Computed values

| compound | space group | system | functional | remark | result |
|---|---|---|---|---|---|
| bare W(110) | - | (cyclopentadienyl)tris(dimethylamido)hafnium adsorbed on a full inhibitor layer of isopropanol (bound by iPrOH → C3H7O* + ½ H2; 4.0 per nm²), less one molecule per cell,, 1.48 nm² cell | rev-vdW-DF2//r2SCAN+rVV10 | not checked against measurements | molecular adsorption energy, E(surface + molecule) − E(surface) − E(molecule) -0.63 eV |
| Si at the (11-24)[1-100] symmetric tilt grain boundary in hcp Ru | - | one solute atom per 0.65 nm² | r2SCAN meta-GGA | not checked against measurements; the host has moments that may be an artifact | solute segregation energy at the fracture surface, lowest-energy site of both surfaces, relative to a substitutional site in bulk Ru (negative means attraction to the surface) -1.95 eV |
| Ti_2 adsorbed on a 2D h-BN monolayer | - | no chemical reaction with the support | DFT (PBEsol) | the same calculation in r2SCAN+rVV10 missed its lab check | energy of the heaped or upright form less the flat-lying form 1.17 eV |
| SiH(NMe2)3 adsorbed on α-cristobalite SiO2(101) with 4.9 Si-CH3 per nm² | - | molecular adsorbate, areal density 0.61 nm⁻² | HSE06-D3//r2SCAN+rVV10 | not checked against measurements | Ead (negative values indicate attraction to the surface) -0.68 eV |
| gas-phase reaction CH3C(CH2)CCH → CH2CCCH + CH3 | - | - | a collision-limit estimate on ωB97M(2)//PBE0-D3(BJ) with Lindemann falloff | not checked against measurements | log10 of an upper bound on the rate constant in s⁻¹ at 300 °C, in 100 Pa of N2 -16.9 |
| tetragonal (P42/nmc) HfO2 co-doped with 6.25 at.% Ca and 6.25 at.% Mo (cation basis) | - | cell and ions relaxed to zero stress, single Hf28Ca2Mo2O64 SQS cell | DFT (PBEsol) | the same calculation in r2SCAN+rVV10 missed its lab check; the tetragonal cell is distorted, and is tetragonal only on average | energy referenced to the polar Pca21 structure 7.0 meV per formula unit |
| the aqueous reaction HF + Ga(OH)2(NH2)(H2O) → NH3 + GaF(OH)2(H2O) | - | undissociated molecules at 1 mol/L in pure water, no explicit solvent | r2SCAN-D4/SMD//B3LYP-D4 | checked against only a few measurements; the continuum hydrates HF too weakly | reaction Gibbs energy ΔrG at 25 °C -1.8 kJ/mol |
| WSi2 | I4/mmm, tetragonal | C11b structure, uniaxial strain perpendicular to (110), in-plane lattice parameters fixed | DFT (PBEsol) | - | tensile Cauchy stress σ at a strain of 1.2% 5.70 GPa; tensile Cauchy stress σ at a strain of 3% 13.3 GPa; tensile Cauchy stress σ at a strain of 6% 23.4 GPa; tensile Cauchy stress σ at a strain of 9% 30.9 GPa |
| CH3CH(ad) → CH3C(ad) + H(ad) on β-Mo2N(001) (Mo/N-terminated) | - | - | harmonic transition-state theory on r2SCAN+rVV10//rev-vdW-DF2 | the same calculation in rev-vdW-DF2 missed its lab check on barriers | log10 of the forward rate constant in s⁻¹ at 200 °C 13.0; log10 of the forward rate constant in s⁻¹ at 300 °C 13.1; log10 of the forward rate constant in s⁻¹ at 400 °C 13.1; 300 °C reverse rate constant per site at unit coverages, log10(k/s⁻¹) 6.9 |
| Ge substituting for one Al atom at a depth of 5.5 Å in Al-terminated γ-TiAl(110) | - | (hkl) based on the 4-atom cell | r2SCAN+rVV10 on rescaled rev-vdW-DF2 geometries | the same calculation in rev-vdW-DF2 missed its lab check on pure metals; the slab may have a lower magnetic state | substitution energy E_sub (Ge on the Al site, elemental solid reference states) -0.30 eV |
| β-Si3N4 | P6_3/m, hexagonal | interstitial Ta, charge 0, spin 1/2, about S6 symmetry, nucleus: Si with 4 N at 1.72 to 1.74 Å, 4.55 Å from the atom with the most spin, mean of 6 alike | PBEsol on HSE06 geometries | - | Voronoi spin population of the atom 0.001 electrons |
| single H2 molecule in an interstitial position in amorphous 2:1 Ga-Zn oxide | - | averaged over sites bordering voids | HSE06 (relaxed in HSE06) | a learned potential made the glass; not checked against measurements | lowest single-hop diffusion barrier for H2 (q = 0) 0.80 eV; lowest reaction barrier for forming a metal–hydrogen bond and a hydroxyl from H2 in a single step at charge 0 0.79 eV |
| zinc-blende InP | F-43m, cubic | interstitial B, charge state +1 | HSE06 hybrid DFT | - | smallest eigenvalue of the on-site force-constant matrix of B 2.1 eV/Å²; intermediate principal on-site spring constant k_mid of boron 2.1 eV/Å²; B self-force constant along the stiffest principal axis 40.0 eV/Å² |
| amorphous In-Ga-Zn oxide (In:Ga:Zn = 1:1:4) | - | O atom (neighbours Ga at 1.83 Å (which has 4 O), Zn at 1.92 Å (4 O), In at 2.28 Å (6 O)), defect-free, quenched sample 2, rearranged to a lower form, 1 eV broadening, energy scale calibrated to ZnO's measured peak | LAK with a full core hole on r2SCAN geometries | such values missed their lab check; a learned potential made the glass | X-ray absorption onset E_onset at the O K edge (0.25 Mb criterion) 531.72 eV; center of mass of the O K-edge XAS spectrum between 528 and 548 eV 538.51 eV; X-ray absorption peak energy Ep (O K edge, 1st of 3 peaks) 534.0 eV; O K-edge photoabsorption peak location (no. 2 of 3) 536.0 eV; O K-edge absorption peak energy (3rd of 3 peaks) 543.9 eV |
| the reaction CCHCHCO* → CHCHC* + CO* on Rh(111) | - | - | r2SCAN+rVV10//rev-vdW-DF2 | not checked against measurements; the slab's lower magnetic state isn't used | energy change of the surface reaction, each species adsorbed on its own -0.47 eV |
| Si-Ge bond breaking by H2O in the water-solvated Si(SiH3)2(OH)-GeH3 cluster model of SiGe | - | pure water, 3 explicit water molecules added, direct reaction, no adduct formed | LC-ωPBE-D3(BJ)/SMD//B3LYP-D4 | this method missed its lab check; the change with temperature is unreliable; ωB97M-V's barriers for Ge and SiGe are far above those from measured etch rates | decadic logarithm of the Eyring–Polanyi rate per bond in s⁻¹ at 80 °C in neat water -1.9; decadic logarithm of the Eyring–Polanyi rate per bond in s⁻¹ at 160 °C in neat water -0.7 |
| AlCl3 adsorption on GaN(0001) with F coverage of three quarters relative to the top Ga atoms | - | molecular adsorbate, areal density 0.95 nm⁻² | HSE06-D3//r2SCAN+rVV10 | not checked against measurements; partly dissociated, with a bond stretched by over 18%; the slab has an unscreened polarization field; at best metastable, as a reacted form is lower in r2SCAN+rVV10; a bond of the surface opens | energy of adsorption from half an isolated Al2Cl6 molecule -2.98 eV |
| bare, unpassivated (001) surface of the monoclinic polymorph of HfO2 | - | C atom (in C2H5O; bonded to 2 H, O and C) of reacted EtOH (split into C2H5O (on Hf) and H (on O)), areal coverage of 0.95 per square nanometer | PBEsol ΔSCF on r2SCAN+rVV10 geometries | its lab check passed, but had no case like this; the surface is metastable, as it has a lower form; other products may be lower | C 1s BE (vs. E_vac of the adsorbate-free surface, one-point calibration to experiment) 291.76 eV |
| Si-Si scission by OH⁻(aq) (Si model cluster: Si(SiH3)(OH)F-SiH3) | - | plus 3 explicit H2O, etchant conc. 1 M, proceeding associatively | PBE0-D3(BJ)/SMD//B3LYP-D4 | this method missed its lab check | ΔG of the product complex vs. separated reactants (25 °C) -118.7 kJ/mol |
| dissociative electron attachment to gas-phase PH(OH) forming OH⁻ and PH | - | - | B2GP-PLYP-D3(BJ)//ωB97X-D3(BJ) | not checked against measurements | reaction threshold energy from thermochemistry at 0 K 2.01 eV |
| gaseous GeF(OH)2 | - | name: fluorodihydroxogermanium | ωB97M-V//ωB97X-D3(BJ) | not checked against measurements | IP_vert 9.68 eV; adiabatic ionization potential 8.42 eV; vertical electron affinity EA_v 1.97 eV; adiabatic electron affinity (EA_a) 2.93 eV; vertical electron detachment energy of the anion 3.69 eV |
| isolated neutral Al–Cl atom pair | - | lowest state found, classical two-body scattering using the repulsive portion of V(R), COM collision energy | scalar-relativistic Hartree-Fock | not checked against measurements | transport cross-section σtr at E = 100 eV 3.08 Å²; transport cross-section σtr at E = 300 eV 1.59 Å²; transport cross-section σtr at E = 1000 eV 0.721 Å²; transport cross-section σtr at E = 3000 eV 0.294 Å² |
| Si(110):H with one H on every top-layer Si atom, plus 9.6 adsorbed H per nm² | - | removal of one surface atom as SiH3(g), in-plane supercell area: 1.25 nm2 | RPBE//r2SCAN+rVV10 | not checked against measurements; a rebuilt layer, which a real surface needn't reach; an upper bound | E_removal (easiest site found, any ligands from the surface) 2.89 eV |
| O-adsorbed Cu(111) (θ = 1.5 O/nm², initially adsorbate-free surface) | - | reaction 1/2 O2(g) → O(surface), in-plane supercell area: 0.66 nm2 | r2SCAN+rVV10 | this method missed its lab check | cumulative average reaction energy up to this coverage, starting from zero -1.88 eV |
| the gas-phase ion-pair formation e⁻ + Rh(dmae)2 → Rh(dmae)⁻ + dmae⁺ (rearranged) + e⁻ | - | dmae: 2-dimethylaminoethoxo | PBE0-D3(BJ)//ωB97X-D3(BJ) | not checked against measurements; a ground state's spin is unsure | reaction threshold energy from thermochemistry at 0 K 9.21 eV |
| ZrO2 (amorphous) contacted on both sides by TiN(001) | - | O atom (bonded to 4 Zr at 2.05 to 2.50 Å; 4.4 Å into the amorphous ZrO2 from the electrode's outer plane) in a stack | r2SCAN ΔSCF | atoms' shifts narrowly missed their lab check; one small model of the interface; the stack has a lower, rebuilt form; the shift's zero is unsure by a few tenths of an eV | core-level shift (CLS) of O 1s from its mean binding energy in amorphous ZrO2 between 3 and 5.5 Å from the metal -0.33 eV |
| amorphous Al2O3/amorphous InGaZn4O7 heterostructure | - | Ga atom (bonded to 5 O at 1.88 to 2.12 Å; 5.9 Å into the amorphous InGaZn4O7 from the interface) in a stack | PBEsol ΔSCF on HSE06 geometries | atoms' shifts narrowly missed their lab check; one small model of the interface | Ga 2p XPS peak shift towards higher binding energy from the average position inside the amorphous InGaZn4O7 0.35 eV; Ga 2p XPS shift (initial-state part, referenced to the average peak position inside the amorphous InGaZn4O7 film) 0.38 eV; Ga 2p binding-energy shift due to final-state effects (reference: average line inside the amorphous InGaZn4O7 film) -0.03 eV |
| the gas-phase dissociative electron attachment e⁻ + TiOF → TiO + F⁻ | - | - | ωB97M-V//ωB97X-D3(BJ) | not checked against measurements | reaction threshold energy from thermochemistry at 0 K 2.61 eV |
| Ta4AlC3 | P63/mmc | r2SCAN structure | DFT (PBEsol) | - | Fermi velocity averaged over the Fermi surface 4.42 ×10⁵ m/s |
| ZB InAs | - | Sn atom occupying an As lattice site, using elemental reference phases for the atomic chemical potentials | HSE06 hybrid DFT | not checked against measurements | formation energy with the Fermi level at midgap 1.87 eV; q minimizing the formation energy E_f(q) at EF = Eg/2 above the VBM 0.00 e; defect formation energy at the valence band maximum (q = +1) 1.79 eV; defect formation energy at the valence band maximum (q = 0) 1.87 eV; defect formation energy at the valence band maximum (q = -1) 2.24 eV |
| a 4-atom Mo cluster on monolayer MoS2 | - | lowest heaped or upright form | r2SCAN+rVV10 | - | smallest Mo-Mo separation within the cluster 2.15 Å; distance to the nearest surface S atom 2.28 Å; Bader net charge on the supported cluster (positive = electron-deficient) 1.57 e; net spin magnetisation of the cluster by Hirshfeld partitioning 0.0 Bohr magnetons; adhesion energy relative to the free cluster frozen in its supported geometry (positive = bound) 5.44 eV |
| a-InZnO (In:Zn = 1:5) | - | Zn atom (bonded to 4 O at 1.91 to 2.03 Å), quenched sample no. 1, free of defects | HSE06 on r2SCAN geometries | such values missed their lab check; a learned potential made the glass | C_Q (e²qQ/h) of ⁶⁷Zn 23.0 MHz |